Calculations on Ac2NpN2Te2 (space group C2/m) with r2SCAN+rVV10 shifted to the HSE06 gap yield an α_direct at λ = 589 nm of 6.9 per μm.

Calculations on UMn2Si2 (space group I4/mmm) with r²SCAN yield an ε_2^inter(0.5 eV) of 49, an ε_2^inter(0.75 eV) of 44, an ε_2^inter(1 eV) of 34, an ε_2^inter(1.25 eV) of 29, an ε_2^inter(1.5 eV) of 26 and an ε_2^inter(2 eV) of 19.